Formula & Case & Method & Remark & Result \\
\hline
amorphous In-Zn-O with In:Zn = 1:2 & O atom (neighbours Zn at 1.86 Å (which has 4 O), Zn at 1.98 Å (3 O), In at 2.07 Å (5 O); 2.67 Å from the defect) at interstitial H (charge -1; as H on metal; nearest metals Zn at 1.6 Å, In at 2.2 Å, Zn at 2.4 Å, Zn at 3.1 Å and In at 3.3 Å) & LAK on r2SCAN geometries & such values missed their lab check; a learned potential made the glass; usually not the lowest form at this charge & ¹⁷O NMR quadrupolar coupling parameter C_Q 3.42 MHz; EFG asymmetry parameter η 0.34 \\
amorphous In-Ga-O with In:Ga = 3:1 & O atom (bonded to 4 In; 3.24 Å from the defect) at interstitial H (charge -1; as H on metal; nearest metals In at 1.8 Å, In at 2.0 Å, Ga at 2.9 Å, In at 3.1 Å and In at 3.3 Å) & HSE06 on r2SCAN geometries & such values missed their lab check; a learned potential made the glass; usually not the lowest form at this charge & ¹⁷O NMR quadrupolar coupling parameter C_Q -1.01 MHz \\
amorphous In-Ga-Zn-O (In:Ga:Zn = 1:4:1) & O atom (bonded to 2 In, 1 Ga and 1 Zn; 3.75 Å from the defect) at interstitial H (charge -1; as H on metal; nearest metals Ga at 1.6 Å, Zn at 1.8 Å, Ga at 2.8 Å, Ga at 2.9 Å and In at 3.1 Å) & DFT (r2SCAN) & such values missed their lab check; a learned potential made the glass; usually not the lowest form at this charge; includes a lasting rearrangement of the glass & ¹⁷O NMR quadrupolar coupling parameter C_Q -2.56 MHz; EFG asymmetry parameter η 0.82 \\
amorphous In-Ga-Zn oxide (In:Ga:Zn = 3:2:1) & O atom (bonded to 1 Ga and 2 Zn; to 1 Ga and 3 Zn without the defect; 2.61 Å from the defect) at interstitial H (charge -1; as H on metal; nearest metals Zn at 1.6 Å, In at 1.9 Å, In at 2.8 Å, Ga at 3.1 Å and In at 3.4 Å) & HSE06 on r2SCAN geometries & such values missed their lab check; a learned potential made the glass; usually not the lowest form at this charge; includes a lasting rearrangement of the glass & ¹⁷O NMR quadrupolar coupling parameter C_Q 4.15 MHz \\